[DFT (PBEsol)] MgB2SiN4 (I-42m, No. 121): isotropic shear modulus μ (Hill approximation) = 161.8 GPa, VRH Young's modulus = 403.2 GPa, elastic stiffness constant C11 = 393.6 GPa, elastic stiffness constant C12 = 190.2 GPa, elastic stiffness constant C13 = 187.9 GPa